DFT results

| formula | symmetry | system | theory | remark | result |
|---|---|---|---|---|---|
| ZnS | F-43m | N on S's site at the perfect screw dislocation, Burgers vector 1/2⟨110⟩, line along ⟨110⟩, core structure: shuffle set, in the middle of a six-membered ring, one defect per 15.2 Å of line | r²SCAN | - | d_min(N–X) in bulk, X = any neighboring atom, charge state -1 1.95 Å; Löwdin charge of N in the bulk, charge state -1 -1.64 e |
| amorphous In-Zn oxide (In:Zn = 1:1) | - | In atom (bonded to 5 O at 2.08 to 2.20 Å), defect-free, quenched sample 6 | r2SCAN with semicore states | such values missed their lab check, which had only other elements; a learned potential made the glass; the sign means little, as η is near 1 | ¹¹⁵In NQCC (C_Q) 158 MHz |
| aqueous-phase reaction of H3PO4, aided by H3O⁺, with the silicon nitride model compound Si(NH2)(OH)2-NHSiH3 to break the Si–N bond | - | 3 further explicit waters, etchant at 1 mol/L, its parts already together, associative path | ωB97M-V/C-PCM//B3LYP-D4 | this method missed its lab check; probably overstates the barrier, as another protonated group would leave first; ωB97M-V's Si-N barriers are far below those from measured etch rates | ΔG‡(25 °C, largest rise from reactants or any earlier minimum) 19.6 kJ mol⁻¹; log₁₀(k_TST/s⁻¹) per bond (25 °C, [preassociated etchant] = 1 M) 9.4 |
| EtOH adsorbed on GaN(0001), with H on three in four of the top Ga atoms | - | coverage 0.95 per nm², intact | r2SCAN+rVV10 | not checked against measurements; the slab has an unscreened polarization field | binding energy to the surface (negative if bound) -1.61 eV |
| O vacancy with added 2 H near the interface of SiO2 on the polar faces of 4H-SiC | - | 3.1 Å into the amorphous SiO2 from interface 1, the Si face, (0001), of 4H-SiC against SiO2 | HSE | one site in one model | total spin magnetization in charge state +2 0.00 μB |
| AlInP2 | P-4m2 | substitutional F impurity at the P site | DD-RSH-CAM | a further charge may be stable | highest stable defect charge state 2 e |
| H_O (one H on an O site) in amorphous In-Sn-Zn oxide with In:Sn:Zn = 4:1:1 | - | Fermi level at the conduction band minimum, against ½O2 and ½H2 | HISS | a learned potential made the glass; not checked against measurements; some of its traps are shallow in r2SCAN, and may ionise in a larger cell; at some sites another trap is over 1 eV lower | σ of the defect formation energy E^f over all sampled sites for q = -1 0.72 eV |
| sinoite (Si2N2O) | - | substitutional vanadium impurity at the Si site, charge 0, spin 1/2, about C1 symmetry, nucleus: Si with 1 O at 1.62 Å and 3 N at 1.72 Å, 3.03 Å from the atom with the most spin, mean of 2 alike | DD-PBE0 on HSE06 geometries | the isotropic part lacks core polarization | isotropic hyperfine constant a(²⁹Si) -26.5 MHz; anisotropic ²⁹Si hyperfine constant b (A∥ = a + 2b) -1.89 MHz |